Simulation summary

formula; case; theory; quadrupole coupling eQVzz/h of ¹⁴N [MHz]; net spin on the atom (in its Voronoi cell) [electrons]
cubic BN; Cu dopant on a B site, charge -1, spin 1/2, about Cs symmetry, nucleus: N with 3 B at 1.49 to 1.51 Å and 1 Cu at 1.81 Å, 1.81 Å from the atom with the most spin; r2SCAN on HSE06 geometries; -1.58; 0.102